Calculated properties

crystal	space group	system	method	largest atomic spin magnetic moment [μB]	strain energy [meV/atom]	uniaxial normal stress (compression negative) [GPa]
Cd3MnAs2I2	P3m1	+2% uniaxial strain parallel to [1-100]	DFT (PBEsol)	4.205	1.483	0.766